Compound, Space group, System, Theory, Computed energy gap [eV], experiment
ScIn2BN4, P3m1, -, DFT-PBEsol, 0.7, -
WMoS3Se, P3m1, -1% biaxial strain in the (0001) plane, HSE06@PBE, 1.2, -
PtNi4Zn5, C2/m, +1.5% uniaxial strain along [100], DFT-PBE, 0.0, -
Ga4N3F3, C2, -, HSE06@PBE, 2.3, -
SiCO4, Cmmm, -, PBE+D3(BJ), 2.2, -
InS, P63/mmc, on the lattice of InSe, PBE+D3(BJ), 0.5, "unstrained InS (β, orthorhombic, Pnnm): band gap = 2.07 eV (indirect)"
MgZnHf2O6, R3, +1% biaxial strain in the (11-20) plane, HSE06@PBE, 6.0, -
AlB2-type TaB2, P6/mmm, "+1.5% biaxial strain in the (0001) plane, other dimensions held", DFT (LDA), 0.0, "unstrained TaB2 (P6/mmm): band gap = 0 eV (metallic, no gap)"
cubic lithium bismuthide, -, -, DFT-HSE06, 0.9, band gap = 0.7 eV (thermal gap)
tin cadmium oxide (SnCdO2), Cm, -, DFT-r2SCAN, 0.4, -
BaSrNbTiO6, Pmmm, -, optB88-vdW, 0.0, -
lead tungsten oxide (PbWO5), Amm2, keeping the GeWO5 lattice, DFT-HSE06, 1.2, -